| Compound | System | Method | Remark | Result |
|---|---|---|---|---|
| wurtzite-type GaN with neodymium substituted on 33.3% of the cation sites | zero stress, single Ga₃₂Nd₁₆N₄₈ SQS, monodomain state | r²SCAN+rVV10 | not checked against measurements | stress-form piezoelectric constant (e33) 1.23 C/m²; stress-form piezoelectric constant (e31) -0.80 C/m²; stress-form piezoelectric constant (e15) -0.50 C/m²; e31,eff of a substrate-clamped thin film -1.41 C/m² |
| In/Gd co-substituted wurtzite AlN with cation-site fractions of 8.33% In and 8.33% Gd | zero stress, single Al₄₀In₄Gd₄N₄₈ SQS, monodomain state | GGA-PBEsol | not checked against measurements | stress-form piezoelectric constant (e33) 1.54 C/m²; stress-form piezoelectric constant (e31) -0.63 C/m²; stress-form piezoelectric constant (e15) -0.39 C/m²; e31,eff of a substrate-clamped thin film -1.18 C/m² |
| wurtzite-type GaN containing 2.08 at.% substitutional phosphorus on an anion basis | fully relaxed Ga₄₈PN₄₇ supercell, single-domain | r²SCAN+rVV10 | not checked against measurements | stress-form piezoelectric constant (e33) 0.75 C/m²; stress-form piezoelectric constant (e31) -0.42 C/m²; stress-form piezoelectric constant (e15) -0.30 C/m²; e31,eff of a substrate-clamped thin film -0.60 C/m² |
| wurtzite ZnO with Ce on 4.17% of the cation sites and compensating vacancies on 4.17% of the cation sites | stress-free, one quasi-random Zn44Ce2O48 cell, single domain | DFT-LDA | not checked against measurements | stress-form piezoelectric constant (e33) 1.16 C/m²; stress-form piezoelectric constant (e31) -0.67 C/m²; stress-form piezoelectric constant (e15) -0.53 C/m²; e31,eff of a substrate-clamped thin film -1.25 C/m² |
| polar Pca2₁ phase of HfO₂ with 6.25 cat.% Tm and compensating vacancies on 1.56% of O sites | zero stress, single Hf₃₀Tm₂O₆₃ SQS, single domain, axis 1 ∥ long axis, axis 3 ∥ P (fluorite reference) | DFT-LDA | not checked against measurements | stress-form piezoelectric constant (e33) -1.37 C/m²; stress-form piezoelectric constant (e31) -1.02 C/m²; stress-form piezoelectric constant (e32) -1.29 C/m²; stress-form piezoelectric constant (e15) -0.11 C/m²; stress-form piezoelectric constant (e24) 0.69 C/m² |
| Si-doped wurtzite Zn₀.₆₇Mg₀.₃₃O with Si on 4.17% of cation sites and charge-compensating vacancies on 4.17% of cation sites | zero stress, single Zn₂₈Mg₁₆Si₂O₄₈ SQS, monodomain state | HSE | not checked against measurements | stress-form piezoelectric constant (e33) 1.29 C/m²; stress-form piezoelectric constant (e31) -0.50 C/m²; stress-form piezoelectric constant (e15) -0.38 C/m²; e31,eff of a substrate-clamped thin film -1.15 C/m² |
| La,W-codoped polar orthorhombic Hf₀.₅Zr₀.₅O₂ (Pca2₁) with 6.25% La and 3.12% W on the cation sites | zero stress, single Zr₁₅Hf₁₄La₂WO₆₄ SQS, single domain, axis 1 ∥ long axis, axis 3 ∥ P (fluorite reference) | HSE | not checked against measurements | stress-form piezoelectric constant (e33) -1.88 C/m²; stress-form piezoelectric constant (e31) -3.34 C/m²; stress-form piezoelectric constant (e32) -2.06 C/m²; stress-form piezoelectric constant (e15) -0.51 C/m²; stress-form piezoelectric constant (e24) 0.39 C/m² |